Computed values

Hf6GeBi2 [P-62m] by r2SCAN meta-GGA (remark: metallic, and in good metals electrons carry most of the heat) => bulk-to-shear modulus ratio 2.25, P-wave velocity VP 3.80 km/s, transverse speed of sound 2.01 km/s, average speed of sound 2.24 km/s, Debye temperature θD 239 K, minimum lattice thermal conductivity 0.56 W m-1 K-1
La3InO6 [Cmc21] by r2SCAN meta-GGA => energy separation between the two highest valence bands 0.00 eV
cesium lithium cerium selenide CsLiCeSe3 [P21/m] by r²SCAN+rVV10 => modulus of the lithium nuclear quadrupole coupling e²Qq/h 0.040 MHz, highest Li NQR frequency 0.023 MHz, Ce-site Vzz 7.84 ×10²¹ V/m², asymmetry parameter η of the Ce EFG tensor 0.21
Ti3Mn2 [P4/mmm] by r2SCAN meta-GGA => λ_dip (reflectance) 560 nm, reflectivity at the dip wavelength 47 %
CuSeO4·5H2O [P-1] by r²SCAN+U+rVV10 => NN H–O separation 0.97 angstrom, NN Se–O separation 1.64 angstrom, NN Cu–O separation 1.92 angstrom
intermetallic Ca2Pt2Ga [Immm] by r2SCAN meta-GGA => Ca-site Vzz -2.61 ×10²¹ V/m², asymmetry parameter η of the Ca EFG tensor 0.54, modulus of the calcium nuclear quadrupole coupling e²Qq/h 2.58 MHz, highest Ca NQR frequency 0.535 MHz, Ga-site Vzz 11.5 ×10²¹ V/m², asymmetry parameter η of the Ga EFG tensor 0.40
calcium osmium oxide CaOs2O6 [P-31m] by r2SCAN meta-GGA => number of electrons in occupied 5d states per Os atom 5.3, Os 5d-band center vs. VBM (occupied states) -4.29 eV, number of electrons in occupied 2p states per O atom 4.9, O 2p-band center vs. VBM (occupied states) -4.22 eV
hafnium palladium copper silicide HfPdCuSi2 [I-4m2] by r2SCAN meta-GGA => λ_dip (reflectance) 700 nm, reflectivity at the dip wavelength 46 %
scandium zirconium tantalum nitride Sc3Zr3TaN8 [R-3m] by r2SCAN meta-GGA => mean Sc Bader volume 9.0 Å³, mean Zr Bader volume 11.1 Å³, mean Ta Bader volume 9.5 Å³, mean N Bader volume 14.2 Å³
lanthanum ruthenium carbide La2RuC4 [Ibam] by r2SCAN meta-GGA => number of electrons in occupied 5d states per La atom 1.8, centroid of the occupied La 5d PDOS (EF = 0) -3.25 eV, number of electrons in occupied 4f states per La atom 0.2, centroid of the occupied La 4f PDOS (EF = 0) -2.28 eV, number of electrons in occupied 4d states per Ru atom 7.0, centroid of the occupied Ru 4d PDOS (EF = 0) -2.89 eV
intermetallic Hf5ZrFe4 [P4/mmm] by r2SCAN meta-GGA => g(EF) 0.67 per eV per atom
iron tantalum oxide FeTaO4 [P2/c] by r²SCAN+U => volume dependence of the magnetic moment, ∂ln m/∂ln V 0.05, hydrostatic bulk modulus 209 GPa
La8P3Se5 [R-3m] by r²SCAN+rVV10 => mean La Bader volume 23.0 Å³, mean P Bader volume 32.1 Å³, mean Se Bader volume 33.4 Å³
C16H15FO4 [P-1] by r²SCAN+rVV10 => formation enthalpy -0.30 eV per atom
Ca2Au2AsP [P-6m2] by r2SCAN meta-GGA => formation enthalpy -0.99 eV per atom
intermetallic MnIrPt14 [Amm2] by r2SCAN meta-GGA => formation enthalpy -0.08 eV per atom